Simulation summary

| Formula | Space group | Case | Method | Remark | Result |
|---|---|---|---|---|---|
| In + La system (two neutral atoms in free space) | - | lowest state found, impact parameter b = 0, vs. Ecm | scalar-relativistic PBE0 | not checked against measurements | distance of closest approach (at 1 eV) 2.301 Å; distance of closest approach (at 3 eV) 2.133 Å; distance of closest approach (at 10 eV) 1.879 Å; distance of closest approach (at 30 eV) 1.597 Å; distance of closest approach (at 100 eV) 1.266 Å; distance of closest approach (at 300 eV) 0.997 Å |
| W in place of Ga near the interface of amorphous SiO2 atop amorphous InGaZnO4 in model 2 | - | 2.5 Å deep in a-InGaZnO4, measured from interface 1 | r2SCAN | one site in one model; shallow levels aren't counted; includes a wider rearrangement of the stack | stable charge across the gap of amorphous InGaZnO4 3 e |
| N + Br system (two neutral atoms in free space) | - | lowest electronic state found, relative to the separated-atom limit | scalar-relativistic MP2 | not checked against measurements | interaction energy (1.1 Å apart) 20.58 eV; interaction energy (1.2 Å apart) 10.30 eV; interaction energy (1.3 Å apart) 4.352 eV; interaction energy (1.4 Å apart) 1.006 eV; interaction energy (1.5 Å apart) -0.791 eV; interaction energy (1.6 Å apart) -1.675 eV |
| amorphous SiO2 after drying, with exposed, strained Si and a free OH coverage of 1.4 per nm² | - | reaction O-H* + GeCl4 → O-GeCl3* + HCl, 1.45 nm² surface unit cell | ωB97M-V//r2SCAN+rVV10 with a CCSD(T) cluster correction | not checked against measurements; one patch of a glass that a learned potential made; the slab has a lower form | reaction energy (from the separated reactants to the adsorbed products) -0.47 eV; reaction energy (from the separated reactants to the separated products) -0.21 eV; desorption energy of the gaseous product 0.27 eV |
| [Fe(NO3)(OH)(H2O)4]+ in water | - | octahedral, sextet, ligand bound by 1 O; ligand, in any protonation state: nitrate | ωB97M-V/SMD//B3LYP-D4 with no outer waters | a structure keeps a stray imaginary mode | intrinsic atomic orbital charge on Fe 1.90 e; intrinsic atomic orbital charge on the NO3 ligand -0.78 e; mean intrinsic atomic orbital charge per water ligand 0.11 e; intrinsic atomic orbital charge on the hydroxide ligand -0.54 e; intrinsic atomic orbital charge on the most positive H 0.446 e; spin population on Fe 4.30 |
| gas-phase ion-pair formation e⁻ + GeH2(NMe2) → GeH(NMe2)⁺ + H⁻ + e⁻ | - | - | ωB97M-V//ωB97X-D3(BJ) | not checked against measurements | thermochemical threshold energy at 0 K 9.21 eV |
| one Ga atom on freestanding single-layer h-BN with an isolated N monovacancy | - | adatom arriving from the upper side, at its relaxed position, 71-atom periodic layer | r2SCAN+rVV10 | - | highest filled level relative to the vacuum (on the atom's side) -4.32 eV; lowest empty level relative to the vacuum (on the atom's side) -2.56 eV |
| an isolated pair of neutral Cs atoms | - | lowest electronic state found, head-on collision, by centre-of-mass energy | scalar-relativistic r2SCAN | not checked against measurements | distance of closest approach (at 1 eV) 3.005 Å; distance of closest approach (at 3 eV) 2.589 Å; distance of closest approach (at 10 eV) 2.169 Å; distance of closest approach (at 30 eV) 1.798 Å; distance of closest approach (at 100 eV) 1.392 Å; distance of closest approach (at 300 eV) 1.051 Å |
| diamond cubic Si | Fd-3m | Sn on Si's site next to interstitial F, charge 0, spin 1/2, about Cs symmetry, nucleus: Si with 4 Si at 2.33 to 2.36 Å, 5.44 Å from the atom with the most spin | DD-PBE0 on HSE06 geometries | this charge is never the stable one; probably depends on the cell's size; the isotropic part lacks core polarization | isotropic ²⁹Si hyperfine coupling a -31.1 MHz; axial ²⁹Si hyperfine coupling b (A∥ = a + 2b) -1.36 MHz |
| WSe2 (2H polytype, P63/mmc) containing 6.7×10²⁰ N atoms per cm³ on 2.08% of its Se lattice sites | - | bulk layered material, ordered neutral dopants, lattice constants fixed at pristine r2SCAN+rVV10 values, SOC neglected | r2SCAN on r2SCAN+rVV10 geometries | not checked against measurements; its carriers are neither clearly free nor bound | magnetic moment per dopant 0.39 μB; magnetic moment on N 0.06 μB; magnetic moment on N's neighbors 0.03 μB |
| surface reaction Ru(CO)3_ads → Ru(CO)2_ads + CO_ads on RuAl(100), Al termination | - | - | RPBE//rev-vdW-DF2 | this method puts whole depositions too far uphill | reaction energy (each species adsorbed separately) 0.83 eV |
| bare TiN(100) slab | - | bis(ethylbenzene)molybdenum adsorbed on a full inhibitor layer of butanal (bound by butanal → C4H7O* + ½ H2; 5.6 per nm²), less one molecule per cell,, 1.78 nm² surface unit cell | transition-state theory on r2SCAN+rVV10 | not checked against measurements; with estimated vibrations | Arrhenius activation energy of molecular desorption (250 °C) 0.81 eV; log10 of the prefactor of molecular desorption in s⁻¹ (250 °C) 18.4; log10 of the rate constant of molecular desorption in s⁻¹ (150 °C) 8.8; log10 of the rate constant of molecular desorption in s⁻¹ (250 °C) 10.6; log10 of the rate constant of molecular desorption in s⁻¹ (350 °C) 11.9 |
| the gas-phase dissociative electron attachment e⁻ + GeCl3(OSiH3) → GeCl3⁻ + SiH3O | - | - | ωB97M-V//ωB97X-D3(BJ) | not checked against measurements | thermochemical threshold energy at 0 K 0.40 eV |
| gaseous TiCl2(NH2) | - | name: amidodichlorotitanium | ωB97M-V//ωB97X-D3(BJ) | - | Ti 3d share of the orbital emptied by vertical ionization 79 %; Ti 4s share of the orbital emptied by vertical ionization 12 %; share of the orbital emptied by vertical ionization that lies outside the free atoms' occupied shells 6 %; root-mean-square radius of the orbital emptied by vertical ionization 1.2 Å |
| m-ZrO2 (-101) slab in vacuum (P21/c, 8 cation layers) | - | lattice relaxed parallel to the surface, original as-cut areas, both faces bare | r2SCAN+rVV10 | not checked against measurements | mean cation Bader charge in cation layer 1 (counted from the surface, mean of both faces) 2.59 e; mean cation Bader charge in cation layer 2 (counted from the surface, mean of both faces) 2.66 e; mean cation Bader charge in cation layer 3 (counted from the surface, mean of both faces) 2.67 e; mean cation Bader charge in cation layer 4 (counted from the surface, mean of both faces) 2.67 e |
| native-oxide model for ruthenium consisting of a disordered RuO2 layer on Ru(0001) with 3.8 OH per square nanometre | - | tricarbonyl(trimethylenemethane)ruthenium adsorbed on a full inhibitor layer of aniline (bound by aniline + OH* → C6H6N* + H2O; 3.8 per nm²), less one molecule per cell,, 1.57 nm² surface unit cell | rev-vdW-DF2//r2SCAN+rVV10 | not checked against measurements; its electronic state is in doubt; one patch of a glass that a learned potential made | molecular adsorption energy (negative if bound) -0.78 eV |
| Se_ad on free-standing ML h-BN | - | - | rev-vdW-DF2 | not checked against measurements | binding energy of the free neutral atom to the sheet (positive if bound) 0.65 eV |
| electron-impact cracking of SnF3(OH) gas to SnF2(OH)⁺ + F + 2e⁻ | - | - | B2GP-PLYP-D3(BJ)//ωB97X-D3(BJ) | not checked against measurements | thermochemical threshold energy at 0 K 13.98 eV |
| gaseous V(iPr)Cl3 | - | name: trichloro(isopropyl)vanadium | binary-encounter-Bethe (BEB) theory on Hartree-Fock orbitals with an ωB97M-V threshold | not checked against measurements; Hartree-Fock's electronic state may differ from DFT's | total electron-impact ionization cross section at 10 eV 0.338 Å²; total electron-impact ionization cross section at 12 eV 0.910 Å²; total electron-impact ionization cross section at 15 eV 2.81 Å²; total electron-impact ionization cross section at 20 eV 7.36 Å²; total electron-impact ionization cross section at 30 eV 13.7 Å²; total electron-impact ionization cross section at 50 eV 19.1 Å² |
| dissociative electron ionisation of an isolated SnH2(OH2) molecule giving neutral SnH(OH2), H⁺ and 2 outgoing electrons | - | - | PBE0-D3(BJ)//ωB97X-D3(BJ) | not checked against measurements | thermochemical threshold energy at 0 K 16.28 eV |
| m-Hf0.5Zr0.5O2 (100) slab in vacuum (P21/c, 6 cation layers) | - | alternating Hf/Zr layers, coverage of 2 HF per 27 Å² surface cell on each side | HSE06 on r2SCAN+rVV10 geometries | not checked against measurements; sensitive to the arrangement of H | magnitude of the difference between its faces' vacuum levels 0.00 eV; change in ionisation energy from the bare film (from the bulk band edge, mean of both faces) 0.19 eV |
| Mo1 Si2 | #139 | diffusion of interstitial Na | r2SCAN | not checked against measurements | migration barrier (within the (001) plane) 2.03 eV; migration barrier (in all three dimensions) 3.17 eV |
| gaseous Ir(EtCp)(cod) | - | cod: 1,5-cyclooctadiene | ωB97X-D3(BJ) | - | dipole moment 1.19 D |
| tetragonal (P42/nmc) ZrO2 with La on 3.12% of the cation sites, Y on 3.12% of the cation sites and compensating vacancies on 1.56% of the O sites | - | stress-free, one quasi-random Zr30LaYO63 cell | r2SCAN+rVV10 | not checked against measurements | mean optical permittivity 5.04 |
| bimolecular gas-phase insertion step SiH2 + SiH3CH3 → CH3SiH2SiH3 | - | - | transition-state theory with Eckart tunneling on CCSD(T)//ωB97X-D3(BJ) | the same calculation in ωB97M-V missed its lab check on rates; in ωB97M-V at 300 °C it's limited by collisions, so only an upper bound; overstated, as the saddle lies below the reactants; may be far slower at low pressure | log10 of the rate constant in cm³ molecule⁻¹ s⁻¹ (100 °C, high-pressure limit) -9.3; log10 of the rate constant in cm³ molecule⁻¹ s⁻¹ (200 °C, high-pressure limit) -9.3; log10 of the rate constant in cm³ molecule⁻¹ s⁻¹ (300 °C, high-pressure limit) -9.4; log10 of the rate constant in cm³ molecule⁻¹ s⁻¹ (400 °C, high-pressure limit) -9.6 |
| Ga1 In1 O4 Zn1 | #160 | substitutional Be impurity at the In site, relaxation time approximation at 300 K, ordered supercell, defect charge -1, Be displaced from the lattice site after relaxation, defect density 1e20 cm^-3, excluding scattering by free carriers | PBEsol (partly with r2SCAN force constants) + T-matrix and Boltzmann transport | the same calculation in r2SCAN missed its lab check on dopants that give free carriers; the defect's scattering is probably a little low; the real, disordered material conducts heat much less well | phonon frequency (below which 50% of the heat is carried) 1.3 THz; phonon mean free path (below which 50% of the heat is carried) 250 nm |
| non-crystalline In–Ga–Zn oxide with [In]:[Ga]:[Zn] = 1:2:1 | - | O atom (bonded to 1 In, 1 Ga and 2 Zn; 3.69 Å from the defect) at interstitial H (charge -1; as H on metal; nearest metals In at 1.8 Å, Ga at 2.2 Å, Ga at 2.7 Å, Zn at 3.1 Å and In at 3.1 Å) | LAK on r2SCAN geometries | such values missed their lab check; a learned potential made the glass; usually not the lowest form at this charge | quadrupole coupling C_Q of ¹⁷O -1.67 MHz |
| gaseous SnMe3(OiPr) | - | - | PBE0-D3(BJ) | - | Sn-C distance (centre to ligand) 2.141 Å; Sn-O distance (centre to ligand) 1.986 Å; intrinsic atomic orbital charge on the central Sn 1.37 e; Bader charge on the central Sn 1.81 e |
| cubic In2O3 | - | substitutional Cu impurity at the In site, In site with S6 symmetry, charge state +2, free-carrier scattering neglected | HSE06 (partly with r2SCAN force constants) + T-matrix and Boltzmann transport | the same calculation in r2SCAN missed its lab check on dopants that give free carriers; the defect's scattering is probably a little low | lattice thermal conductivity at 300 K (1e17 defects/cm³) 12.8 W/(m K); lattice thermal conductivity at 300 K (1e18 defects/cm³) 12.7 W/(m K); lattice thermal conductivity at 300 K (1e19 defects/cm³) 12.6 W/(m K); lattice thermal conductivity at 300 K (1e20 defects/cm³) 11.6 W/(m K); lattice thermal conductivity at 300 K (1e21 defects/cm³) 7.86 W/(m K) |
| fluorinated (-111) face of monoclinic-phase HfO2 carrying 18.3 fluorine atoms per square nanometer | - | surface Hf atom (bonded to 3 O and 4 F, and to O of the adsorbate; 2.1 Å below the adsorbate-free surface's top heavy atom) beside intact adsorbed HCOOH, areal coverage of 0.76 per square nanometer | PBEsol ΔSCF on r2SCAN+rVV10 geometries | its lab check passed, but had no case like this; the surface is metastable, as it has a lower form; a bond of the surface opens; less sure for a transition metal in a compound | core-level Hf 4f7/2 binding-energy shift (relative to the substrate's own line) 1.02 eV |
| carbon-doped oxide (SiCOH) with two CH3 for every three Si (amorphous Si27C18O45H54 model) | - | one Kr atom, site of lowest insertion energy in one supercell, nearest atom of the unperturbed glass 2.77 Å from its center, tightest contact Kr–H 2.90 Å, thermal motion neglected | r2SCAN+rVV10 | the glass is a bond-switching model | harmonic wavenumber of the guest with the glass held still (highest mode) 60 cm-1; harmonic wavenumber of the guest with the glass held still (2nd highest mode) 60 cm-1; harmonic wavenumber of the guest with the glass held still (3rd highest mode) 40 cm-1 |
| α-SnO | P4/nmm | Ru on Sn's site, with the pure elements as reservoirs | rev-vdW-DF2 with HSE06 band edges | an unsure finite-size correction; not checked against measurements | formation energy with Fermi level in mid gap 3.56 eV; most stable charge with Fermi level in mid gap 0.00 e |